Calculated properties

With ωB97M-V//ωB97X-D3(BJ), we obtain for gaseous IrS2 (name: iridium disulfide) (remark: not checked against measurements; spin-contaminated; lacks the spin-orbit correction) a vertical electron affinity of 2.84 eV.
Calculations on gaseous InFI2 (name: fluorodiiodoindium) with ωB97M-V//ωB97X-D3(BJ) (remark: not checked against measurements; probably a little low, as the bonds to iodine come out too short) yield a vertical electron affinity of 1.18 eV and an anion vertical detachment energy of 3.23 eV.
With r2SCAN-D4//ωB97X-D3(BJ), we obtain for gaseous SeI4 (name: selenium tetraiodide) (remark: not checked against measurements; probably a little low, as the bonds to iodine come out too short) a vertical electron affinity of 2.83 eV and an anion vertical detachment energy (the anion is rearranged) of 3.88 eV.
Calculations on gaseous RuCl4 (name: ruthenium tetrachloride) with B2GP-PLYP-D3(BJ)//ωB97X-D3(BJ) (remark: not checked against measurements; a ground state's spin is unsure; spin-contaminated) yield a vertical electron affinity of 2.71 eV.